DD-r2SCAN + one-dimensional multiphonon theory with HSE06 coupling gives the point defect Fe_Hf in hafnium zirconate in Pc (net spin 5 μB at charge -1 and 4 μB at charge -2) (remark: from an extrapolated curve; such values missed their lab check badly, and real capture can be far faster) a direct multiphonon capture cross-section at 300 K (electron capture at charge -1) of 1.3e-22 cm².
HSE06 + one-dimensional multiphonon theory predicts that a nearest-neighbor H_i–Ga_Al pair in alpha-aluminium oxide in R-3c (net spin 1 μB at charge 0 and 0 μB at charge -1) (remark: one charge is never the lowest (negative U); other routes probably dominate; such values missed their lab check badly, and real capture can be far faster) has a direct multiphonon capture cross-section at 300 K (hole capture at charge -1) of 5.9e-22 cm², a direct multiphonon capture cross-section at 150 K (hole capture at charge -1) of 2.2e-22 cm², a direct multiphonon capture cross-section at 450 K (hole capture at charge -1) of 3.1e-21 cm², a direct multiphonon capture coefficient at 300 K (hole capture at charge -1) of 4.7e-15 cm³/s and an activation energy of the capture cross-section near 300 K (hole capture at charge -1) of 0.08 eV.
DD-r2SCAN + one-dimensional multiphonon theory with HSE06 coupling gives a nearest-neighbor Li_Zn–Li_Zn pair in indium gallium zinc oxide in P2/m (with its cations ordered, net spin 1 μB at charge +1 and 0 μB at charge 0) (remark: from an extrapolated curve; such values missed their lab check badly, and real capture can be far faster) a direct multiphonon capture cross-section at 300 K (hole capture at charge 0) of 8.1e-16 cm².
HSE06 + one-dimensional multiphonon theory gives the point defect Ag_Zr in monoclinic zirconium oxide in P2_1/c (net spin 1 μB at charge 0 and 0 μB at charge -1) (remark: one charge is never the lowest (negative U); the same atoms are lower as another defect; the host also self-traps holes; from an extrapolated curve; near or past the s-wave limit, so it only shows fast capture; such values missed their lab check badly, and real capture can be far faster) a direct multiphonon capture cross-section at 300 K (hole capture at charge -1) of 1.3e-14 cm², a direct multiphonon capture cross-section at 150 K (hole capture at charge -1) of 2.8e-14 cm², a direct multiphonon capture cross-section at 450 K (hole capture at charge -1) of 7.5e-15 cm², a direct multiphonon capture coefficient at 300 K (hole capture at charge -1) of 8.1e-08 cm³/s and an activation energy of the capture cross-section near 300 K (hole capture at charge -1) of -0.03 eV.